Computed values

N vacancy in Hf3O3N2 in Cm (site 2a at 0.16 0 0.51) was studied in DD-RSH-CAM (remark: further charges may be stable), where its (-/2-) double acceptor level above the valence band equals 4.81 eV, its (-/2-) double acceptor level below the conduction band equals 0.42 eV, its (2-/3-) triple acceptor level above the valence band equals 5.22 eV and its (2-/3-) triple acceptor level below the conduction band equals 0.01 eV. A lanthanum dopant on a titanium site in rhombohedral BaTiO3 was studied in DFT-HSE06 (remark: further charges may be stable), where its acceptor ionization energy (0/-) equals 0.55 eV and its (0/-) acceptor level below the conduction band equals 3.65 eV.